CsKSn$_4$Cl$_{10}$ in I422; SCAN (remark: doubtful: it includes the strain energy of another functional's geometry); mixing enthalpy with respect to I4/mcm KSn$_2$Cl$_5$ and I4/mcm CsSn$_2$Cl$_5$: 2.448 meV/atom